Simulation summary

Task: estimate the LDA on r2SCAN geometries result for the coherent twin boundary on (111) in GaP [F-43m] (a rotation twin, under 3% tensile strain along the plane's normal, counting the work against that constant stress) (remark: not checked against measurements).
Answer: planar fault energy 11.2 mJ/m²

Task: estimate the rev-vdW-DF2//r2SCAN+rVV10 result for the etch step (*O)3Ti(OH) + HCl(g) → (*O)3TiCl + H2O(g) (HCl replacing OH; Ti in place of the reacting Si atom) on α-cristobalite SiO2(101) with 4.9 single silanols per nm² (1.63 nm² cell) (remark: r2SCAN+rVV10 missed its lab check on barriers; a higher saddle may lie on the way; the saddle covers only a later part of the step; the saddle covers only part of the step).
Answer: reverse activation energy relative to the adsorbed products 0.27 eV

Q: What does r2SCAN ΔSCF give for an In atom (with a share of the trapped electrons; neighbours O at 2.06, 2.09 and 2.25 Å; nearest metal In at 2.76 Å; 2.13 Å from the defect) at an O vacancy holding one H (charge -1; as H on metal; the missing O was bonded to 2 In and 2 Zn; nearest metals In at 1.5 Å, In at 2.1 Å, Zn at 2.5 Å, Zn at 2.6 Å and Ga at 3.9 Å) in low-density a-InGaZnO4 model with ρ = 5.24 g·cm⁻³ (remark: not checked against measurements; a learned potential made the glass; metals trap two of the electrons, and in HSE06 such forms are almost never as stable as charge +1; without the cell's charged background, about 0.2 eV higher per unit of positive charge)?
A: The In 3d core-level binding energy shift relative to the In average in the defect-free film is 0.21 eV.

Q: What does HSE06+rVV10 on r2SCAN+rVV10 geometries give for single Li atom on freestanding graphene containing a V6 pore (one missing hexagon) (remark: the same calculation in r2SCAN+rVV10 missed its lab check)?
A: The maximum binding energy over all sites, relative to the free atom (positive = bound) is 3.61 eV and the lowest-energy-site energy with respect to an adatom on the pristine monolayer is -2.28 eV.

Q: What does a mean-field microkinetic model on optB88-vdW//rev-vdW-DF2 (worse than guessing on published processes) give for thermal ALD of MoSi2 on Si-terminated hexagonal MoSi2(10-11) from MoF6, then Si2H6 (doses: 10 Pa for 2 s then 100 Pa for 10 s, with 5 s purges) (remark: this model missed its lab check; some by-products' volatility is assumed; saturation is unsure, as dense layers rebuild the surface; a dose's limit may be the assumed depth at some temperatures)?
A: The ALD window lower temperature limit, 50–400 °C scan is 125 °C and the upper edge of the ALD window within the scanned range of 50 to 400 °C is 400 °C.

Task: estimate the PBEsol on r2SCAN+rVV10 geometries result for Ba-doped SrTiO3 perovskite (4 Ba replacing Sr per 8 f.u.) (one quasi-random cell, (110) film at +2% biaxial strain, space group Cc, pseudocubic axes a ≤ b) (remark: this method missed its lab check; for one orientation of the dopants).
Answer: electronic dielectric constant along a 5.90, electronic dielectric constant ε_∞ along b 5.90 and optical dielectric constant along the c axis 5.62

Q: What does r2SCAN on HSE06 geometries give for Vac_O–Vac_O in alpha-quartz germanium(IV) oxide [P3121] (charge -1, spin 1/2, about C2 symmetry, nucleus: O with 2 Ge at 1.73 to 1.75 Å, 3.57 Å from the atom with the most spin, mean of 2 alike) (remark: in a test radical the isotropic part was over 25% off the all-electron value)?
A: The ¹⁷O hyperfine coupling (A_xx + A_yy + A_zz)/3 is -7.65 MHz and the ¹⁷O anisotropic HFCC A_aniso (A∥ = A_iso + 2A_aniso) is -0.29 MHz.

Q: What does rev-vdW-DF2//r2SCAN+rVV10 give for MoOCl4 adsorbed on bare Cu(100) slab (cell footprint 1.01 nm²) (remark: this method missed its lab check on desorption; a structure isn't fully relaxed)?
A: The molecular ΔE_ads (negative for binding) is -2.81 eV.